First-principles data

Task: estimate the DFT-r2SCAN result for La2Ir4Ge3As [P-4m2].
Answer: field gradient Vzz (La) -3.01 ×10²¹ V/m², field gradient's asymmetry (La) 0.94, quadrupole coupling size (La) 15.0 MHz, highest NQR line (La) 2.90 MHz, field gradient Vzz (As) -6.08 ×10²¹ V/m² and field gradient's asymmetry (As) 0.00

Task: estimate the DFT-r2SCAN result for AsPt [P-3m1].
Answer: unscreened plasma energy of free electrons 6.89 eV, least unscreened plasma energy over polarisations 5.85 eV, lowest plasmon 16.42 eV, plasmonic quality −ε1/ε2 at 633 nm 0.01, sunlight absorbed by an opaque piece 33 % and daylight through a 10 nm film 19 %

Task: estimate the r2SCAN+rVV10 result for RbS₄Sb₂ [P-1].
Answer: hole mass (at 22° from a) 0.80 m_e, hole mass (at 19° from [011]) 0.99 m_e and hole mass (at 7° from [1−11]) 2.9 m_e

Task: estimate the r2SCAN+rVV10 result for CrC3N3H6S6 [R-3].
Answer: theoretical band gap 2.40 eV

Q: What does DFT-r2SCAN give for As₂Cu₄K [R-3m]?
A: The plasma frequency is 4.00 eV, the rms Fermi velocity is 6.30 ×10⁵ m/s, the resistivity times mean free path is 21.1 ×10⁻¹⁶ Ω m², the lowest plasma frequency is 0.41 eV, the highest plasma frequency is 4.89 eV and the resistivity times mean free path along best axis is 14.1 ×10⁻¹⁶ Ω m².

Task: estimate the DFT-r2SCAN result for In₃Mg₅ [Cmmm].
Answer: formation energy -0.13 eV per atom

Q: What does DFT-r2SCAN give for ZrCu2 [Cmcm]?
A: The states at the Fermi level per eV per atom of its element (Zr 4d) is 0.61 and the states at the Fermi level per eV per atom of its element (Cu 3d) is 0.054.

Task: estimate the DFT-r2SCAN result for Cu8Sn [I4/mmm].
Answer: plasma frequency 7.46 eV, rms Fermi velocity 9.67 ×10⁵ m/s, resistivity times mean free path 8.97 ×10⁻¹⁶ Ω m², lowest plasma frequency 7.40 eV, highest plasma frequency 7.57 eV and resistivity times mean free path along best axis 8.41 ×10⁻¹⁶ Ω m²

Q: What does DFT-r2SCAN give for FePt2 [Immm]?
A: The elastic constant (C44) is 115 GPa, the elastic constant (C55) is 53.7 GPa and the elastic constant (C66) is 114 GPa.

Q: What does DFT-r2SCAN give for Fe₃Te₃Tl [P2₁/m]?
A: The theoretical band gap is 0.00 eV.

Task: estimate the DFT-HSE06 result for ordered ZnW₀.₅Mo₀.₅O₃ [P2₁/c].
Answer: theoretical least direct gap 1.31 eV

Q: What does r2SCAN+rVV10 give for Cl₂I₂TeTl₆ [C2/m]?
A: The theoretical band gap is 1.45 eV.

Q: What does DFT-r2SCAN give for Mo₄SiZr₉ [P6₃/mmc]?
A: The reflectance (450 nm) is 57 %, the reflectance (550 nm) is 60 %, the reflectance (633 nm) is 60 % and the reflectance (650 nm) is 60 %.

Task: estimate the DFT-r2SCAN result for Ge₃LaNi [I4mm].
Answer: quadrupole coupling size (Ni) 5.93 MHz and highest NQR line (Ni) 2.96 MHz

Task: estimate the DFT-r2SCAN result for CaGeIrSi₂ [I4mm].
Answer: interband ε2 (0.5 eV) 63, interband ε2 (0.75 eV) 56, interband ε2 (1 eV) 37, interband ε2 (1.25 eV) 28, interband ε2 (1.5 eV) 32 and interband ε2 (2 eV) 16

Q: What does DFT-r2SCAN give for Cu₂LaSi₂ [I4/mmm]?
A: The mean Bader basin volume (La) is 20.5 Å³, the mean Bader basin volume (Cu) is 14.3 Å³ and the mean Bader basin volume (Si) is 18.0 Å³.

Q: What does r2SCAN+rVV10 give for C₁₃H₁₈ClNO₂S [P-1]?
A: The energy above hull is 173 meV/atom, the cohesive energy is 4.58 eV/atom and the density is 1.47 g/cm³.

Task: estimate the DFT-r2SCAN result for CoCrN2 [I-42d].
Answer: electrons per atom (filled shells, Co 3d) 7.4, band centre from the Fermi level (filled shells, Co 3d) -2.32 eV, electrons per atom (filled shells, Cr 3d) 4.4, band centre from the Fermi level (filled shells, Cr 3d) -2.95 eV, electrons per atom (filled shells, N 2p) 4.2 and band centre from the Fermi level (filled shells, N 2p) -4.66 eV

Q: What does r2SCAN shifted to the HSE06 gap give for Rb2K3PuO6 [C2/m]?
A: The onset of direct absorption at 1 per μm is 3.56 eV, the theoretical onset above band gap is 0.05 eV, the onset of direct absorption at 10 per μm is 3.62 eV, the direct absorption at 589 nm is 0.00 per μm and the efficiency of an ideal solar cell 0.5 μm thick by direct absorption is 1.0 %.

Q: What does r2SCAN+rVV10 give for BeCl₁₅K₃Zr₆ [C2/c]?
A: The electron mass (at 9° from a) is 11 m_e and the electron mass (along b) is 12 m_e.

Task: estimate the DFT-r2SCAN result for Mg₂N₄SrW [Pmn2₁].
Answer: gap slope with pressure 29.5 meV/GPa, theoretical gap slope with log volume -2.93 eV, theoretical least direct gap slope with log volume -3.81 eV and hydrostatic bulk modulus 99.4 GPa

Q: What does r2SCAN+rVV10 give for I₂PdS₆ [P-1]?
A: The mean electron effective mass is 1.00 electron masses.

Task: estimate the DFT-r2SCAN result for Na2Au3TlAs2 [R-3m].
Answer: states at Fermi level with spin-orbit coupling 0.03 per eV per atom

Q: What does r2SCAN+rVV10 give for C16H16BrF3O2 [P21]?
A: The mean Bader basin volume (C) is 8.7 Å³, the mean Bader basin volume (H) is 6.6 Å³, the mean Bader basin volume (O) is 15.7 Å³, the mean Bader basin volume (Br) is 37.2 Å³ and the mean Bader basin volume (F) is 14.2 Å³.